Computed values

Crystal; System; Theory; Remark; log10 of net reaction events per site per second at 150 °C, disregarding competing reactions; log10 of net reaction events per site per second at 250 °C, disregarding competing reactions; log10 of net reaction events per site per second at 350 °C, disregarding competing reactions
methylated amorphous SiO2 (a model of SiOCH), with 2.8 Si-CH3 and 1.4 OH per nm²; "reaction O-H* + Ru(acac)2(CO)2 → O-Ru(acac)(CO)2* + Hacac (Ru(acac)2(CO)2 = bis(acetylacetonato)dicarbonylruthenium) at a full inhibitor layer of (dimethylamino)trimethylsilane (bound by SiMe3(NMe2) + H* → SiC3H9* + C2H7N; 0.7 per nm²), 1.45 nm² cell, gas at 10 Pa"; transition-state theory on r2SCAN+rVV10; "not checked against measurements; from a constrained structure, not a true saddle; one patch of a glass that a learned potential made; the slab may have a lower form; the top may be a constrained point on the way into the layer; with estimated vibrations"; -18.5; -15.5; -13.5
non-crystalline Si3N4 with 4.3 surface NH2 and 4.3 surface NH per square nanometer; "reaction [C2H3O2]* + Ru(EtCp)2 → EtCp* + [C2H3O2]Ru(EtCp) (Ru(EtCp)2 = bis(ethylcyclopentadienyl)ruthenium) at a full inhibitor layer of acetic acid (bound by AcOH + NH2* → C2H3O2* + NH3; 4.3 per nm²), less one molecule per cell,, 1.16 nm² cell, gas at 10 Pa"; transition-state theory on r2SCAN+rVV10; "not checked against measurements; from a constrained structure, not a true saddle; its edge-sharing tetrahedra may be unusually reactive; one patch of a glass that a learned potential made; the final products' energy is unknown; the slab has a lower form; with estimated vibrations"; -53.5; -43.6; -36.8
bare (0001) face of ruthenium; "reaction HfCl4 → HfCl3* + Cl* at a full inhibitor layer of butylamine (bound by BuNH2 → C4H10N* + ½ H2; 2.5 per nm²), 1.57 nm² cell, gas at 10 Pa"; transition-state theory on r2SCAN+rVV10; "not checked against measurements; the inhibitors move aside, over an unknown barrier; with estimated vibrations"; 4.2; 4.1; 4.1
a-Al2O3 (7.2 OH/nm²); "reaction O-H* + HfCl4 → O-HfCl3* + HCl at a full inhibitor layer of (dimethylamino)trimethylsilane (bound by SiMe3(NMe2) + H* → SiC3H9* + C2H7N; 2.7 per nm²), less one molecule per cell,, 1.11 nm² cell, gas at 10 Pa"; transition-state theory on optB88-vdW//r2SCAN+rVV10; "not checked against measurements; one patch of a glass that a learned potential made; the slab has a lower form; with estimated vibrations"; 2.6; 4.0; 4.1